Calculated properties

DD-PBE0 on HSE06 geometries predicts that the P–H complex (P_{N}–H_{i}) in GaN (charge 0, spin 1/2, about Cs symmetry, nucleus: Ga with 3 N at 1.93 Å and 1 P at 2.22 Å, 2.51 Å from the atom with the most spin, mean of 2 alike) (remark: this charge is never the stable one; the isotropic part lacks core polarization) has an isotropic ⁶⁹Ga hyperfine coupling a of 110 MHz and an axial ⁶⁹Ga hyperfine coupling b (A∥ = a + 2b) of 7.40 MHz.